Relaxed structures from a DFT study of Sc on B's site at the coherent twin boundary on (111) in BAs (F-43m); a rotation twin

They can include metastable forms, forms that only their symmetry keeps from distorting, and reference structures, such as a clean host or a free molecule. Many lattices were held, and may come from another functional. Learned potentials proposed many of the starting structures, and made any amorphous part.

A periodic cell with the fault and a point defect at one site (144 As, 143 B and 1 Sc atoms), relaxed in r2SCAN:
288
Lattice="10.1538 -5.8623 0 0 11.7246 0 0 0 33.2042" pbc="T T T"
Sc 0.002 11.718 0.053
As 5.072 -2.928 2.06
As 8.455 -2.928 2.067
As 3.39 0.005 2.066
As 6.769 0.001 2.064
As 1.699 2.934 2.067
As 5.081 2.934 2.06
As 8.463 2.925 2.066
As 0 5.857 2.06
As 3.384 5.863 2.064
As 6.764 5.867 2.067
As 1.691 8.787 2.066
As -0.001 0.002 2.482
B 6.764 -3.905 2.759
B 1.741 -1.005 2.842
B 5.078 -0.976 2.761
B 8.461 -0.975 2.762
B 0 2.012 2.843
B 3.39 1.958 2.759
B 6.769 1.954 2.762
B 1.693 4.887 2.761
B 5.076 4.886 2.761
B 8.413 4.858 2.842
B 0 7.811 2.759
B 3.385 7.816 2.761
As 6.768 -3.906 4.835
As 5.08 -0.979 4.84
As 8.462 -0.972 4.84
As 3.386 1.956 4.835
As 6.765 1.954 4.84
As 1.691 4.89 4.84
As 5.074 4.884 4.84
As 0 7.815 4.835
As 3.388 7.817 4.84
As 1.732 -0.999 4.892
As 0 2.001 4.893
As 8.421 4.863 4.893
B 8.456 -4.881 5.537
B 6.772 -1.952 5.527
B 1.698 0.981 5.537
B 5.076 0.976 5.527
B 8.46 0.98 5.527
B 3.382 3.91 5.527
B 1.695 6.843 5.527
B 5.078 6.838 5.527
B 0 9.765 5.537
B 3.41 -1.967 5.566
B 0 3.939 5.566
B 6.744 3.895 5.567
As 8.459 -4.882 7.605
As 3.398 -1.96 7.62
As 6.77 -1.953 7.6
As 1.695 0.98 7.605
As 5.076 0.978 7.6
As 8.461 0.979 7.6
As 0 3.925 7.62
As 3.384 3.909 7.6
As 6.756 3.902 7.621
As 1.693 6.842 7.6
As 5.078 6.84 7.6
As 0 9.768 7.605
B 5.085 -2.934 8.303
B 8.462 -2.926 8.294
B 0 0.001 8.289
B 3.388 0 8.294
B 6.769 0.001 8.289
B 1.692 2.936 8.294
B 5.069 2.928 8.303
B 8.458 2.931 8.294
B 0 5.873 8.303
B 3.385 5.864 8.289
B 6.766 5.862 8.294
B 1.696 8.793 8.294
As 5.082 -2.932 10.389
As 8.461 -2.929 10.384
As 0 0.001 10.382
As 3.386 0.001 10.384
As 6.769 0.002 10.382
As 1.693 2.934 10.384
As 5.072 2.93 10.389
As 8.461 2.932 10.384
As 0 5.869 10.389
As 3.385 5.864 10.382
As 6.768 5.864 10.384
As 1.693 8.794 10.384
B 8.461 -4.884 11.076
B 3.386 -1.954 11.077
B 6.771 -1.952 11.079
B 1.692 0.978 11.076
B 5.077 0.977 11.079
B 8.46 0.979 11.079
B 0 3.911 11.077
B 3.383 3.91 11.079
B 6.767 3.909 11.077
B 1.694 6.841 11.079
B 5.077 6.839 11.079
B 0 9.771 11.076
As 8.462 -4.884 13.141
As 3.385 -1.953 13.142
As 6.77 -1.953 13.143
As 1.692 0.978 13.141
As 5.077 0.977 13.143
As 8.461 0.979 13.143
As 0 3.91 13.142
As 3.384 3.91 13.143
As 6.769 3.909 13.142
As 1.694 6.841 13.143
As 5.077 6.839 13.143
As 0 9.772 13.141
B 6.77 -3.908 13.829
B 1.692 -0.976 13.828
B 5.077 -0.977 13.83
B 8.462 -0.976 13.83
B 0 1.955 13.828
B 3.384 1.955 13.829
B 6.769 1.955 13.831
B 1.692 4.887 13.83
B 5.077 4.886 13.83
B 8.462 4.886 13.828
B 0 7.818 13.829
B 3.385 7.817 13.83
As 6.77 -3.908 15.898
As 1.693 -0.977 15.897
As 5.077 -0.977 15.898
As 8.462 -0.977 15.898
As 0 1.954 15.897
As 3.385 1.954 15.898
As 6.769 1.955 15.898
As 1.692 4.886 15.898
As 5.077 4.885 15.898
As 8.462 4.886 15.897
As 0 7.818 15.897
As 3.385 7.817 15.898
B 5.077 -2.931 16.585
B 8.462 -2.931 16.585
B 0 0 16.584
B 3.385 0 16.585
B 6.77 0 16.585
B 1.692 2.931 16.585
B 5.077 2.931 16.585
B 8.462 2.932 16.585
B 0 5.863 16.585
B 3.385 5.862 16.585
B 6.77 5.862 16.585
B 1.693 8.794 16.585
As 5.078 -2.931 18.653
As 8.463 -2.932 18.653
As 0.001 0 18.653
As 3.385 0 18.653
As 6.77 0 18.653
As 1.693 2.931 18.653
As 5.077 2.931 18.653
As 8.463 2.932 18.653
As 0.001 5.863 18.653
As 3.385 5.862 18.653
As 6.77 5.862 18.654
As 1.693 8.794 18.653
B 8.462 -4.886 19.342
B 3.385 -1.954 19.341
B 6.77 -1.954 19.34
B 1.693 0.977 19.342
B 5.077 0.977 19.34
B 8.462 0.977 19.34
B 0.001 3.908 19.341
B 3.385 3.908 19.34
B 6.77 3.908 19.341
B 1.693 6.84 19.34
B 5.078 6.839 19.34
B 0.001 9.771 19.342
As 8.463 -4.885 21.41
As 3.385 -1.954 21.41
As 6.77 -1.954 21.408
As 1.693 0.977 21.41
As 5.078 0.978 21.408
As 8.463 0.977 21.408
As 0.001 3.908 21.409
As 3.386 3.908 21.408
As 6.771 3.908 21.41
As 1.693 6.839 21.408
As 5.078 6.84 21.408
As 0.001 9.771 21.41
B 6.77 -3.908 22.097
B 1.693 -0.977 22.098
B 5.078 -0.976 22.095
B 8.461 -0.978 22.094
B 0.001 1.954 22.098
B 3.386 1.954 22.097
B 6.771 1.953 22.095
B 1.694 4.885 22.094
B 5.077 4.887 22.095
B 8.463 4.885 22.098
B 0.001 7.816 22.097
B 3.384 7.815 22.095
As 6.768 -3.907 24.164
As 1.693 -0.977 24.166
As 5.078 -0.975 24.16
As 8.461 -0.979 24.16
As 0.001 1.954 24.166
As 3.388 1.955 24.164
As 6.772 1.953 24.161
As 1.695 4.884 24.16
As 5.078 4.887 24.161
As 8.463 4.885 24.166
As 0.001 7.814 24.164
As 3.384 7.816 24.161
B 5.071 -2.927 24.846
B 5.085 2.935 24.846
B 0.001 5.854 24.845
B 8.462 -2.93 24.853
B 0.001 0 24.858
B 3.387 0 24.853
B 6.77 0 24.855
B 1.694 2.932 24.853
B 8.462 2.93 24.853
B 3.385 5.862 24.855
B 6.769 5.862 24.853
B 1.694 8.792 24.852
As 5.064 -2.924 26.931
As 8.457 -2.931 26.943
As 3.389 0.004 26.943
As 6.77 0 26.948
As 1.698 2.932 26.943
As 5.092 2.939 26.931
As 8.464 2.926 26.943
As 0.001 5.846 26.931
As 3.385 5.862 26.948
As 6.767 5.866 26.943
As 1.692 8.788 26.943
As 0.001 0 26.952
B 6.748 -3.895 27.611
B 1.697 -0.979 27.641
B 5.076 -0.975 27.643
B 8.461 -0.98 27.642
B 0.001 1.958 27.641
B 3.408 1.967 27.611
B 6.773 1.954 27.642
B 1.695 4.882 27.642
B 5.08 4.888 27.643
B 8.459 4.883 27.641
B 0.001 7.79 27.611
B 3.382 7.817 27.642
As 6.74 -3.892 29.662
As 1.699 -0.982 29.708
As 5.076 -0.974 29.715
As 8.46 -0.981 29.715
As 0 1.961 29.708
As 3.415 1.971 29.662
As 6.773 1.953 29.715
As 1.695 4.882 29.715
As 5.079 4.888 29.715
As 8.455 4.881 29.708
As 0 7.78 29.661
As 3.381 7.815 29.715
B 8.417 -4.86 30.333
B 1.738 1.003 30.333
B 0.001 9.717 30.331
B 3.387 -1.956 30.409
B 6.764 -1.951 30.407
B 5.083 0.98 30.407
B 8.461 0.97 30.407
B 0.001 3.91 30.409
B 3.39 3.911 30.407
B 6.768 3.906 30.409
B 1.693 6.832 30.407
B 5.072 6.842 30.407
As 8.19 -4.728 32.361
As 1.965 1.135 32.36
As 0 9.45 32.357
As 3.385 -1.955 32.486
As 6.739 -1.916 32.493
As 8.444 0.931 32.493
As 5.125 0.984 32.493
As 0 3.909 32.486
As 3.415 3.946 32.493
As 6.769 3.907 32.486
As 1.711 6.793 32.493
As 5.029 6.846 32.493
B 5.072 -2.928 33.186
B 8.418 -2.867 33.182
B 3.462 0.005 33.182
B 6.769 -0.001 33.189
B 5.082 2.934 33.186
B 8.427 2.861 33.182
B 1.736 2.996 33.182
B 0 5.856 33.186
B 3.385 5.862 33.189
B 6.692 5.867 33.182
B 1.727 8.723 33.182

A periodic cell with the fault and a point defect at one site (144 As, 143 B and 1 Sc atoms), relaxed in r2SCAN:
288
Lattice="10.1538 -5.8623 0 0 11.7246 0 0 0 33.2042" pbc="T T T"
Sc 9.313 5.377 0.334
As 5.092 -2.914 2.055
As 8.479 -2.91 2.061
As 3.411 0.008 2.064
As 6.787 0.018 2.055
As 1.713 2.95 2.064
As 5.096 2.942 2.053
As 8.509 2.938 2.057
As 0.022 5.867 2.055
As 3.409 5.869 2.055
As 6.799 5.899 2.057
As 1.72 8.798 2.061
As 0.143 0.083 2.447
B 6.789 1.977 2.747
B 5.106 4.891 2.747
B 6.79 -3.878 2.756
B 5.102 -0.96 2.758
B 8.481 -0.958 2.756
B 3.404 1.965 2.756
B 1.72 4.899 2.758
B 8.507 4.911 2.83
B 0.037 7.82 2.756
B 3.411 7.824 2.756
B 1.796 -1 2.86
B 0.032 2.056 2.861
As 6.793 -3.891 4.833
As 5.106 -0.966 4.836
As 8.485 -0.957 4.836
As 3.41 1.968 4.831
As 6.795 1.973 4.829
As 1.716 4.904 4.836
As 5.106 4.898 4.829
As 0.027 7.828 4.833
As 3.414 7.827 4.836
As 1.763 -0.991 4.902
As 0.023 2.022 4.902
As 8.472 4.891 4.875
B 8.484 -4.861 5.536
B 6.797 -1.937 5.525
B 1.723 0.994 5.538
B 5.103 0.991 5.519
B 8.485 0.995 5.522
B 3.409 3.923 5.519
B 6.783 3.916 5.545
B 1.721 6.854 5.525
B 5.104 6.85 5.522
B 0.032 9.777 5.536
B 3.44 -1.958 5.569
B 0.024 3.958 5.569
As 8.48 -4.871 7.603
As 3.424 -1.951 7.62
As 6.793 -1.942 7.598
As 1.719 0.992 7.604
As 5.1 0.99 7.593
As 8.483 0.992 7.596
As 0.022 3.941 7.621
As 3.408 3.922 7.593
As 6.784 3.917 7.607
As 1.715 6.854 7.598
As 5.101 6.85 7.596
As 0.022 9.779 7.603
B 5.109 -2.925 8.301
B 8.485 -2.914 8.292
B 0.022 0.012 8.287
B 3.411 0.01 8.291
B 6.791 0.013 8.286
B 1.715 2.948 8.291
B 5.094 2.941 8.292
B 8.48 2.942 8.291
B 0.021 5.887 8.302
B 3.407 5.875 8.286
B 6.789 5.873 8.291
B 1.719 8.804 8.292
As 5.1 -2.925 10.387
As 8.479 -2.921 10.382
As 0.018 0.009 10.379
As 3.405 0.009 10.381
As 6.787 0.009 10.379
As 1.711 2.943 10.381
As 5.093 2.939 10.381
As 8.478 2.94 10.381
As 0.017 5.878 10.387
As 3.403 5.872 10.379
As 6.786 5.871 10.381
As 1.711 8.802 10.382
B 8.478 -4.877 11.073
B 3.404 -1.946 11.074
B 6.788 -1.945 11.077
B 1.71 0.986 11.072
B 5.095 0.985 11.075
B 8.477 0.987 11.077
B 0.017 3.919 11.074
B 3.402 3.918 11.075
B 6.785 3.916 11.074
B 1.711 6.849 11.077
B 5.094 6.846 11.077
B 0.017 9.779 11.073
As 8.475 -4.879 13.139
As 3.398 -1.948 13.139
As 6.783 -1.947 13.141
As 1.705 0.983 13.138
As 5.09 0.983 13.14
As 8.473 0.984 13.141
As 0.013 3.915 13.139
As 3.398 3.915 13.14
As 6.782 3.914 13.139
As 1.706 6.846 13.141
As 5.09 6.844 13.141
As 0.013 9.777 13.138
B 6.781 -3.903 13.827
B 1.704 -0.972 13.826
B 5.089 -0.972 13.827
B 8.474 -0.971 13.828
B 0.012 1.96 13.826
B 3.397 1.959 13.826
B 6.781 1.96 13.828
B 1.704 4.891 13.827
B 5.089 4.89 13.828
B 8.473 4.891 13.826
B 0.012 7.822 13.826
B 3.397 7.822 13.828
As 6.777 -3.906 15.895
As 1.699 -0.975 15.894
As 5.084 -0.975 15.895
As 8.469 -0.975 15.896
As 0.007 1.956 15.895
As 3.392 1.956 15.895
As 6.776 1.956 15.896
As 1.699 4.887 15.896
As 5.084 4.887 15.896
As 8.469 4.888 15.895
As 0.007 7.819 15.895
As 3.392 7.819 15.896
B 5.083 -2.93 16.583
B 8.468 -2.93 16.583
B 0.006 0.002 16.583
B 3.39 0.001 16.583
B 6.775 0.002 16.583
B 1.698 2.932 16.583
B 5.083 2.933 16.583
B 8.468 2.933 16.583
B 0.006 5.864 16.583
B 3.391 5.864 16.583
B 6.775 5.864 16.583
B 1.698 8.795 16.583
As 8.463 -2.933 18.651
As 0.001 -0.002 18.652
As 3.386 -0.001 18.651
As 6.77 -0.002 18.651
As 1.694 2.929 18.651
As 5.078 2.93 18.651
As 8.463 2.93 18.652
As 0.001 5.861 18.651
As 3.386 5.86 18.652
As 6.771 5.861 18.652
As 1.693 8.792 18.651
As 5.078 8.792 18.651
B 6.769 -1.957 19.338
B 1.692 0.975 19.34
B 5.077 0.976 19.338
B 8.461 0.975 19.34
B 0 3.906 19.339
B 3.385 3.905 19.338
B 6.769 3.906 19.34
B 1.692 6.837 19.338
B 5.077 6.837 19.34
B 8.462 6.837 19.34
B 0 9.768 19.34
B 3.384 9.768 19.339
As 6.763 -1.96 21.406
As 10.149 -1.96 21.408
As 1.688 0.972 21.409
As 5.072 0.973 21.406
As 8.456 0.972 21.408
As 3.381 3.902 21.406
As 6.764 3.903 21.409
As 10.149 3.903 21.409
As 1.686 6.833 21.406
As 5.072 6.833 21.408
As 8.457 6.834 21.409
As 3.379 9.765 21.408
B 10.148 -3.915 22.096
B 5.071 -0.981 22.093
B 8.453 -0.984 22.092
B 3.379 1.948 22.096
B 6.762 1.948 22.097
B 10.147 1.947 22.095
B 1.688 4.878 22.092
B 5.07 4.878 22.097
B 8.456 4.879 22.097
B 3.377 7.809 22.092
B 6.762 7.81 22.095
B 1.686 10.742 22.097
As 10.144 -3.917 24.164
As 5.065 -0.981 24.158
As 8.449 -0.988 24.157
As 3.374 1.946 24.164
As 6.756 1.945 24.165
As 10.142 1.942 24.163
As 1.685 4.874 24.158
As 5.065 4.875 24.165
As 8.451 4.877 24.165
As 3.371 7.807 24.157
As 6.755 7.809 24.163
As 1.682 10.74 24.164
B 8.449 -2.94 24.85
B 10.143 -0.02 24.84
B 1.681 8.783 24.85
B 5.056 8.791 24.84
B 3.374 -0.007 24.854
B 6.758 -0.009 24.854
B 1.683 2.922 24.853
B 5.064 2.921 24.86
B 8.448 2.921 24.851
B 3.373 5.854 24.854
B 6.755 5.852 24.851
B 10.143 5.854 24.856
As 8.439 -2.942 26.94
As 3.369 -0.007 26.945
As 6.753 -0.011 26.948
As 10.139 -0.032 26.922
As 1.679 2.919 26.945
As 8.443 2.915 26.941
As 3.368 5.851 26.947
As 6.747 5.852 26.941
As 10.141 5.853 26.947
As 1.673 8.777 26.94
As 5.043 8.794 26.922
As 5.056 2.918 26.955
B 10.139 -3.914 27.638
B 5.057 -0.983 27.641
B 8.444 -0.992 27.638
B 6.751 1.943 27.645
B 10.136 1.909 27.597
B 1.678 4.869 27.641
B 5.059 4.873 27.645
B 8.445 4.874 27.634
B 3.365 7.807 27.638
B 6.723 7.821 27.597
B 1.681 10.735 27.637
B 3.363 1.94 27.656
As 10.136 1.895 29.642
As 6.71 7.829 29.642
As 10.141 -3.913 29.704
As 5.055 -0.979 29.714
As 8.443 -0.992 29.711
As 3.344 1.93 29.733
As 6.747 1.941 29.716
As 1.68 4.866 29.714
As 5.055 4.871 29.716
As 8.448 4.876 29.7
As 3.363 7.806 29.71
As 1.682 10.737 29.704
B 8.396 -4.848 30.285
B 0.001 9.694 30.285
B 6.745 -1.955 30.4
B 10.138 -1.962 30.408
B 5.049 0.973 30.416
B 8.442 0.961 30.396
B 3.368 3.885 30.416
B 6.759 3.902 30.39
B 1.68 6.817 30.4
B 5.054 6.829 30.396
B 3.371 9.759 30.408
B 1.651 0.952 30.457
As 8.228 -4.619 32.284
As 0.114 9.435 32.284
As 3.387 -1.955 32.487
As 6.723 -1.898 32.489
As 8.431 0.936 32.48
As 5.036 0.984 32.495
As 0 3.91 32.487
As 3.37 3.869 32.495
As 6.775 3.911 32.46
As 1.718 6.771 32.488
As 5.027 6.833 32.48
As 1.531 0.883 32.556
B 8.485 2.868 33.139
B 6.726 5.913 33.139
B 8.413 -2.814 33.178
B 3.326 0.007 33.185
B 6.72 0.023 33.181
B 10.152 -0.006 33.181
B 1.67 2.877 33.185
B 5.075 2.93 33.184
B 3.38 5.808 33.181
B 1.77 8.693 33.178
B 5.071 8.794 33.181

A periodic cell with the fault and a point defect at one site (144 As, 143 B and 1 Sc atoms), relaxed in r2SCAN:
288
Lattice="10.1538 -5.8623 0 0 11.7246 0 0 0 33.2042" pbc="T T T"
Sc 0.842 -0.486 0.332
As 5.059 -2.92 2.051
As 8.441 -2.911 2.063
As 3.355 0.037 2.055
As 6.745 0.007 2.053
As 10.132 0.005 2.054
As 5.062 2.948 2.053
As 8.435 2.937 2.059
As 1.675 2.952 2.059
As 3.367 5.88 2.054
As 6.743 5.871 2.062
As 1.645 8.801 2.055
As 10.011 -5.779 2.444
B 5.049 -0.971 2.746
B 3.366 7.839 2.746
B 6.751 -3.897 2.755
B 1.648 -0.951 2.829
B 8.435 -0.963 2.757
B 3.364 1.985 2.754
B 6.744 1.963 2.754
B 10.118 1.957 2.754
B 1.673 4.904 2.755
B 5.052 4.903 2.757
B 10.122 -3.807 2.859
B 8.359 4.863 2.859
As 6.745 -3.893 4.829
As 5.049 -0.964 4.828
As 8.439 -0.958 4.835
As 3.363 1.972 4.831
As 6.741 1.965 4.834
As 10.128 1.966 4.831
As 1.67 4.905 4.835
As 5.05 4.897 4.834
As 3.36 7.835 4.828
As 10.132 -3.84 4.9
As 1.683 -0.971 4.873
As 8.392 4.872 4.9
B 8.433 -4.868 5.536
B 3.372 -1.946 5.543
B 6.746 -1.939 5.518
B 1.672 1.002 5.534
B 5.052 0.988 5.52
B 8.435 0.992 5.524
B 3.359 3.925 5.524
B 10.123 3.915 5.534
B 1.671 6.857 5.521
B 5.053 6.853 5.518
B 10.131 -1.904 5.568
B 6.716 3.905 5.567
As 8.437 -4.87 7.602
As 3.371 -1.946 7.606
As 6.748 -1.941 7.592
As 10.134 -1.922 7.62
As 1.675 0.992 7.602
As 5.055 0.988 7.594
As 8.44 0.991 7.596
As 3.363 3.921 7.596
As 6.732 3.911 7.619
As 10.134 3.917 7.602
As 1.672 6.854 7.594
As 5.056 6.852 7.592
B 10.134 -5.85 8.285
B 5.061 -2.921 8.29
B 8.441 -2.914 8.29
B 3.367 0.01 8.289
B 6.749 0.012 8.284
B 10.134 0.025 8.3
B 1.672 2.948 8.291
B 5.047 2.937 8.3
B 8.438 2.942 8.291
B 3.365 5.875 8.284
B 6.745 5.872 8.289
B 1.675 8.805 8.29
As 10.138 -5.852 10.377
As 5.064 -2.923 10.38
As 8.445 -2.92 10.38
As 3.37 0.008 10.38
As 6.754 0.01 10.377
As 10.139 0.016 10.385
As 1.677 2.942 10.381
As 5.056 2.937 10.385
As 8.446 2.94 10.381
As 3.369 5.872 10.377
As 6.751 5.872 10.38
As 1.678 8.803 10.38
B 8.446 -4.876 11.071
B 3.371 -1.946 11.073
B 6.754 -1.944 11.073
B 10.139 -1.943 11.073
B 1.678 0.986 11.071
B 5.062 0.983 11.075
B 8.445 0.987 11.075
B 3.368 3.918 11.075
B 6.753 3.916 11.072
B 10.139 3.917 11.072
B 1.679 6.849 11.075
B 5.061 6.848 11.073
As 8.452 -4.879 13.137
As 3.376 -1.949 13.139
As 6.76 -1.948 13.138
As 10.144 -1.947 13.138
As 1.683 0.983 13.137
As 5.067 0.982 13.139
As 8.451 0.984 13.139
As 3.374 3.915 13.139
As 6.759 3.914 13.137
As 10.145 3.915 13.137
As 1.684 6.846 13.139
As 5.067 6.845 13.138
B 6.76 -3.903 13.825
B 10.145 -3.902 13.824
B 1.684 -0.971 13.825
B 5.068 -0.972 13.827
B 8.452 -0.971 13.825
B 3.375 1.959 13.825
B 6.76 1.959 13.825
B 10.145 1.96 13.825
B 1.683 4.891 13.826
B 5.068 4.89 13.825
B 8.452 4.891 13.824
B 3.376 7.822 13.826
As 6.765 -3.905 15.893
As 10.15 -3.905 15.893
As 1.689 -0.974 15.894
As 5.073 -0.975 15.895
As 8.458 -0.974 15.893
As 3.38 1.957 15.893
As 6.766 1.957 15.893
As 10.15 1.958 15.893
As 1.688 4.889 15.894
As 5.073 4.888 15.893
As 8.458 4.888 15.893
As 3.381 7.82 15.894
B 10.151 -5.859 16.581
B 5.074 -2.929 16.582
B 8.458 -2.929 16.581
B 3.381 0.002 16.582
B 6.766 0.002 16.581
B 10.151 0.003 16.581
B 1.689 2.934 16.581
B 5.074 2.933 16.58
B 8.458 2.934 16.581
B 3.382 5.864 16.581
B 6.766 5.865 16.581
B 1.689 8.796 16.582
As 5.078 -2.931 18.65
As 8.464 -2.931 18.65
As 6.771 0 18.649
As 1.694 2.931 18.65
As 5.079 2.931 18.649
As 8.463 2.932 18.65
As 0.002 5.863 18.649
As 3.386 5.863 18.649
As 6.771 5.863 18.65
As 0.002 0.001 18.65
As 3.386 0 18.651
As 1.694 8.794 18.651
B 8.464 -4.886 19.337
B 3.387 -1.955 19.339
B 6.771 -1.955 19.336
B 1.695 0.977 19.338
B 5.08 0.976 19.337
B 8.465 0.976 19.336
B 0.003 3.908 19.337
B 3.388 3.907 19.336
B 6.772 3.908 19.337
B 1.695 6.839 19.337
B 5.079 6.839 19.336
B 0.002 9.77 19.338
As 8.469 -4.889 21.406
As 3.392 -1.958 21.408
As 6.776 -1.959 21.404
As 1.7 0.974 21.407
As 5.085 0.973 21.406
As 8.471 0.973 21.404
As 0.008 3.904 21.406
As 3.394 3.904 21.404
As 6.777 3.905 21.405
As 1.701 6.836 21.406
As 5.085 6.837 21.404
As 0.008 9.767 21.407
B 6.778 -3.912 22.093
B 1.7 -0.981 22.095
B 5.086 -0.982 22.094
B 8.468 -0.983 22.09
B 0.008 1.95 22.094
B 3.394 1.95 22.094
B 6.779 1.948 22.089
B 1.703 4.88 22.09
B 5.086 4.884 22.09
B 8.47 4.881 22.094
B 0.009 7.811 22.094
B 3.394 7.812 22.094
As 6.782 -3.915 24.161
As 1.705 -0.984 24.163
As 5.091 -0.986 24.163
As 8.471 -0.988 24.156
As 0.013 1.947 24.162
As 3.401 1.948 24.161
As 6.785 1.946 24.155
As 1.708 4.876 24.155
As 5.091 4.883 24.156
As 8.475 4.878 24.161
As 0.014 7.806 24.161
As 3.4 7.809 24.163
B 3.401 -0.009 24.849
B 1.707 2.924 24.847
B 5.1 2.93 24.837
B 8.475 2.922 24.847
B 0.013 5.843 24.837
B 1.709 8.784 24.849
B 5.092 -2.94 24.857
B 8.473 -2.94 24.851
B 0.013 -0.008 24.853
B 6.783 -0.007 24.852
B 3.398 5.855 24.852
B 6.783 5.857 24.851
As 8.476 -2.943 26.943
As 0.015 -0.009 26.945
As 3.408 -0.009 26.939
As 6.787 -0.01 26.945
As 1.715 2.921 26.937
As 5.112 2.933 26.92
As 8.482 2.916 26.937
As 0.017 5.831 26.92
As 3.403 5.852 26.945
As 6.786 5.856 26.942
As 1.712 8.777 26.939
As 5.099 -2.943 26.952
B 1.711 -0.988 27.632
B 5.097 -0.988 27.642
B 8.477 -0.992 27.638
B 0.016 1.949 27.635
B 6.79 1.945 27.636
B 3.433 1.96 27.594
B 1.712 4.872 27.636
B 5.098 4.88 27.638
B 8.474 4.874 27.635
B 0.019 7.772 27.594
B 3.405 7.806 27.643
B 6.792 -3.921 27.653
As 3.444 1.967 29.639
As 0.018 7.757 29.639
As 6.81 -3.932 29.73
As 1.705 -0.985 29.697
As 5.099 -0.991 29.713
As 8.474 -0.995 29.711
As 0.013 1.95 29.701
As 6.791 1.944 29.708
As 1.712 4.871 29.708
As 5.099 4.884 29.711
As 8.472 4.876 29.701
As 3.408 7.804 29.714
B 1.758 1.015 30.282
B 0 9.694 30.282
B 3.395 -1.96 30.388
B 6.787 -1.977 30.414
B 5.101 0.967 30.394
B 8.475 0.955 30.398
B 0.017 3.901 30.406
B 3.41 3.907 30.398
B 6.784 3.897 30.405
B 1.713 6.823 30.394
B 5.106 6.836 30.414
B 8.503 -4.909 30.455
As 1.925 1.244 32.281
As 10.039 3.572 32.282
As 3.379 -1.951 32.458
As 6.784 -1.993 32.492
As 8.437 0.908 32.486
As 5.127 0.97 32.478
As 0 3.91 32.485
As 6.767 3.908 32.485
As 3.431 3.964 32.486
As 1.724 6.799 32.478
As 5.119 6.847 32.493
As 8.624 -4.979 32.553
B 3.427 0.052 33.137
B 1.67 8.731 33.137
B 8.485 -2.985 33.184
B 5.079 -2.932 33.182
B 6.775 -0.054 33.179
B 8.384 2.831 33.175
B 5.084 2.931 33.179
B 1.741 3.049 33.176
B 0.004 5.857 33.179
B 3.436 5.884 33.179
B 6.829 5.87 33.183
